First-principles data

Compound & System & Theory & Remark & Molecular E_ads, negative for exothermic adsorption [eV] \\
\hline
amorphous Al2O3 with 7.2 OH per nm² & MoCl5 adsorbed on a full inhibitor layer of acetic acid (bound by AcOH + OH* → C2H3O2* + H2O; 5.4 per nm²), less one molecule per cell,, 1.11 nm² cell & r2SCAN+rVV10 & not checked against measurements; includes a rearrangement of the surface; one patch of a glass that a learned potential made; the reference layer relaxed to a lower form; the slab has a lower form & -1.26 \\
bare TiN(100) & (1-ethyl-1,4-cyclohexadiene)(ethylbenzene)ruthenium adsorbed on a full inhibitor layer of butanethiol (bound by BuSH → C4H9S* + ½ H2; 5.6 per nm²), less one molecule per cell,, 1.78 nm² cell & r2SCAN+rVV10 & not checked against measurements; the reference layer relaxed to a lower form & -0.63 \\
β-Si3N4(0001) with 6.0 OH and 6.0 NH per nm² & dicarbonyl(methylcyclopentadienyl)(nitrosyl)molybdenum adsorbed, 1.50 nm² cell & optB88-vdW//r2SCAN+rVV10 & not checked against measurements; the slab has a lower form & -0.90 \\
bare Mo(110) & diethylzinc adsorbed, 1.12 nm² cell & optB88-vdW//r2SCAN+rVV10 & not checked against measurements & -1.68 \\
W (110), bare & Si2Cl6 adsorbed on a full inhibitor layer of (dimethylamino)trimethylsilane (bound by SiMe3(NMe2) → SiC5H14N* + ½ H2; 2.0 per nm²), surface cell area 1.48 nm² & optB88-vdW//r2SCAN+rVV10 & not checked against measurements; it binds more strongly between the inhibitors & -0.68 \\
amorphous SiO2 with 4.1 OH/nm² & WCl5 adsorbed on a full inhibitor layer of acetic acid (bound by AcOH + OH* → C2H3O2* + H2O; 3.4 per nm²), less one molecule per cell,, surface cell area 1.45 nm² & optB88-vdW//r2SCAN+rVV10 & not checked against measurements; one patch of a glass that a learned potential made; the slab has a lower form & -1.29 \\
amorphous HfO2 with 6.7 OH/nm² & bis(ethylcyclopentadienyl)ruthenium adsorbed on a full inhibitor layer of (dimethylamino)trimethylsilane (bound by SiMe3(NMe2) + H* → SiC3H9* + C2H7N; 2.5 per nm²), less one molecule per cell,, surface cell area 1.19 nm² & optB88-vdW//r2SCAN+rVV10 & not checked against measurements; one patch of a glass that a learned potential made & -1.31 \\
Cu (111), bare & H2O adsorbed on a full inhibitor layer of pyridine (bound by pyridine → C5H4N* + ½ H2; 4.7 per nm²), surface cell area 1.48 nm² & rev-vdW-DF2//r2SCAN+rVV10 & r2SCAN+rVV10 missed its lab check on layers' densities and losses & -0.27 \\
amorphous WO3 with 4.1 OH per nm² (a model of tungsten's native oxide) & tetraisopropoxohafnium adsorbed, 1.46 nm² cell & optB88-vdW//r2SCAN+rVV10 & not checked against measurements; one patch of a glass that a learned potential made & -2.53 \\
bare Ru(0001) & (benzene)(1,3-cyclohexadiene)ruthenium adsorbed on a full inhibitor layer of acetylacetone (enol) (bound by Hacac → C5H7O2* + ½ H2; 2.5 per nm²), 1.57 nm² cell & r2SCAN+rVV10 & not checked against measurements & -0.88 \\
amorphous Ta2O5 with 4.7 OH/nm² & H2O adsorbed on a full inhibitor layer of bis(dimethylamino)dimethylsilane (bound by SiMe2(NMe2)2 + H* → SiC4H12N* + C2H7N; 3.1 per nm²), surface cell area 1.27 nm² & rev-vdW-DF2//r2SCAN+rVV10 & r2SCAN+rVV10 missed its lab check on layers' densities and losses; one patch of a glass that a learned potential made; the slab has a lower form & -0.58 \\
bare Co(0001) & (cyclopentadienyl)tris(dimethylamido)hafnium adsorbed, 0.84 nm² cell & r2SCAN+rVV10 & crowded by its periodic images & -2.06 \\